Simulation summary

Within r²SCAN+rVV10, CaCo [R-3m] is found to have an exfoliation energy of 52.9 meV/Å^2, an exfoliation energy per atom of 171 meV atom⁻¹, a N(EF) of the monolayer of 0.53 per eV per atom, a monolayer WF of 2.97 eV and a M_tot (monolayer) of 1.57 μB per formula unit. Within r²SCAN+rVV10, Ba₂PtCu [R3m] is found to have an exfoliation energy of 34.4 meV/Å^2, an exfoliation energy per atom of 148 meV atom⁻¹, a N(EF) of the monolayer of 0.79 per eV per atom, a monolayer WF of 2.86 eV and a monolayer thickness excluding van der Waals radii of 3.97 Å. NbMoS₄ [Pm] was studied in r²SCAN+rVV10, where its exfoliation energy equals 24.8 meV/Å^2, its exfoliation energy per atom equals 76 meV atom⁻¹, its single-layer ionisation potential equals 6.30 eV and its electron affinity (EA) of a single layer equals 6.08 eV. CaPdCl₆ [P-31c] was studied in r²SCAN+rVV10, where its exfoliation energy equals 11.2 meV/Å^2, its exfoliation energy per atom equals 51 meV atom⁻¹, its exfoliation energy relative to a lower-energy bulk stacking equals 11.5 meV/Å^2 and its single-layer ionisation potential equals 8.21 eV.